Computed values

| formula | symmetry | system | functional | result | lab value |
|---|---|---|---|---|---|
| ZrNi$_8$Zn$_3$ | P3m1 | neutral Zn vacancy defect (VZn) (next to 12 Ni and 4 Zn), supercell of 36 atoms | DFT (r2SCAN) | N(E) within ~0.4 eV of E$_F$ 1.024 states/eV per atom | - |
| chlorargyrite (AgCl) | - | (0 0 1) slab, 16.3 Å slab | PBE0@PBE | electron affinity (EA) 3.8 eV | AgCl (Fm-3m): electron affinity = 3 eV |